DFT results

Crystal  Space group  System  Method  Result
rhombohedral ordered In₀.₅Al₀.₅P₀.₂₅As₀.₇₅  R3m  -  r²SCAN  lowest optical-branch frequency at the BZ center (negative for an imaginary mode) 44.94 cm-1
orthorhombic LaNi₄Zn  Cmmm  in the LaPd₄Zn lattice  HSE  lowest optical-branch frequency at the BZ center (negative for an imaginary mode) 24.66 cm-1
GaPOS3  P1  -  SevenNet-0 (machine-learned potential)  lowest optical-branch frequency at the BZ center (negative for an imaginary mode) 74.08 cm-1
tetragonal CoSi₂WZr  I-4m2  biaxially strained by +1.5% in the (110) plane  r²SCAN  lowest optical-branch frequency at the BZ center (negative for an imaginary mode) 118.6 cm-1
orthorhombic Mo₅Ta  Cmmm  -  GGA-PBEsol  lowest optical-branch frequency at the BZ center (negative for an imaginary mode) 161.8 cm-1
orthorhombic PtTa  Cmcm  biaxially strained by -3% in the (010) plane  HSE  lowest optical-branch frequency at the BZ center (negative for an imaginary mode) 96.42 cm-1
orthorhombic AlAs₃Ga₃N  Pmm2  -  r²SCAN  lowest optical-branch frequency at the BZ center (negative for an imaginary mode) 68.72 cm-1
rhombohedral AsIn₄NP₂  R3m  under 8 GPa pressure  r²SCAN  lowest optical-branch frequency at the BZ center (negative for an imaginary mode) 28.09 cm-1
triclinic ordered AgHgScTe₀.₅S₂.₅  P1  -  GGA-PBEsol  lowest optical-branch frequency at the BZ center (negative for an imaginary mode) 22.34 cm-1
ilmenite-type GeMgO₃  R-3  -  r2SCAN+D3(BJ)  lowest optical-branch frequency at the BZ center (negative for an imaginary mode) 215.6 cm-1; orientation-averaged phonon thermal conductivity at 300 K 19.19 W m⁻¹ K⁻¹; lattice thermal conductivity κ⊥ (normal to c) at 300 K 20.41 W m⁻¹ K⁻¹; c-axis lattice thermal conductivity at 300 K 16.76 W m⁻¹ K⁻¹; mean phonon thermal conductivity κph at 300 K, excluding phonon-isotope scattering 19.77 W m⁻¹ K⁻¹
Mo2NiAl3  R-3m  -  PET-OMat-S (machine-learned potential)  lowest optical-branch frequency at the BZ center (negative for an imaginary mode) 108.3 cm-1
Tl2H2I3Br  Fmm2  +1% biaxial strain in the (001) plane  PET-MAD-S 1.6 (machine-learned potential)  lowest optical-branch frequency at the BZ center (negative for an imaginary mode) 17.02 cm-1
monoclinic Ga₂MgSe₂Te₂  C2  biaxially strained by -1% in the (100) plane  GGA-PBEsol  lowest optical-branch frequency at the BZ center (negative for an imaginary mode) 56.24 cm-1; average electronic part of the relative permittivity 8.237; long-wavelength index of refraction (isotropic average) 2.870
trigonal Cd₄Mg₂Se₅Te  P3m1  -  r²SCAN  lowest optical-branch frequency at the BZ center (negative for an imaginary mode) 21.13 cm-1
Heusler Co₂SnTi  Fm-3m  -  r²SCAN  lowest optical-branch frequency at the BZ center (negative for an imaginary mode) 210.7 cm-1
trigonal GeINaO₆  P312  biaxially strained by -1% in the (0001) plane  HSE  lowest optical-branch frequency at the BZ center (negative for an imaginary mode) 147.2 cm-1
tetragonal N₄NbTiZr₂  I4/mmm  -  SevenNet-0 (machine-learned potential)  lowest optical-branch frequency at the BZ center (negative for an imaginary mode) -79.91 cm-1
monoclinic Ge₄TaV  C2/m  under 10 GPa pressure  PET-MAD-S 1.6 (machine-learned potential)  lowest optical-branch frequency at the BZ center (negative for an imaginary mode) 142.0 cm-1
monoclinic CTaZr  P2₁/m  -  SevenNet-0 (machine-learned potential)  lowest optical-branch frequency at the BZ center (negative for an imaginary mode) 116.3 cm-1
orthorhombic IrNiPtTi  Pmmm  -  GGA-PBEsol  lowest optical-branch frequency at the BZ center (negative for an imaginary mode) 116.9 cm-1
tetragonal BiNbTiV  I4/mmm  -  PET-OMAD-S (machine-learned potential)  lowest optical-branch frequency at the BZ center (negative for an imaginary mode) 60.93 cm-1
tetragonal Al₂FeMn  P4/mmm  biaxially strained by -1% in the (100) plane  MACE-MPA-0 (machine-learned potential)  lowest optical-branch frequency at the BZ center (negative for an imaginary mode) 184.4 cm-1
rhombohedral ordered Cd₀.₆Hg₀.₄Se  R3m  biaxially strained by -1% in the (10-10) plane  Stillinger-Weber (force field)  lowest optical-branch frequency at the BZ center (negative for an imaginary mode) 31.42 cm-1
rhombohedral Mg₂Pb₅S₄Se₃  R3m  -  PET-OMat-S (machine-learned potential)  lowest optical-branch frequency at the BZ center (negative for an imaginary mode) 24.14 cm-1
OsPdAs  F-43m  -  HSE  lowest optical-branch frequency at the BZ center (negative for an imaginary mode) 202.3 cm-1
tetragonal PTa  I4₁md  -  MACE-MPA-0 (machine-learned potential)  lowest optical-branch frequency at the BZ center (negative for an imaginary mode) 102.2 cm-1
cubic Fe₂GaV  Fm-3m  -2.25% equibiaxial strain in (001), other strain components zero  PET-MAD-S 1.6 (machine-learned potential)  lowest optical-branch frequency at the BZ center (negative for an imaginary mode) 252.1 cm-1
rhombohedral ordered In₀.₇₅Al₀.₂₅P₀.₇₅Sb₀.₂₅  R3m  -  GGA-PBEsol  lowest optical-branch frequency at the BZ center (negative for an imaginary mode) 31.61 cm-1
In3GaSbAs3  Amm2  -  LDA  lowest optical-branch frequency at the BZ center (negative for an imaginary mode) 40.51 cm-1
hexagonal CoGeV  P6₃/mmc  -  GGA-PBEsol  lowest optical-branch frequency at the BZ center (negative for an imaginary mode) 94.84 cm-1
orthorhombic La₃P₂Se  Immm  -  GGA-PBEsol  lowest optical-branch frequency at the BZ center (negative for an imaginary mode) 90.55 cm-1
trigonal Bi₂S₆Sr  P-31m  under uniaxial strain of +1% in the [1-100] direction  GGA-PBEsol  lowest optical-branch frequency at the BZ center (negative for an imaginary mode) -26.53 cm-1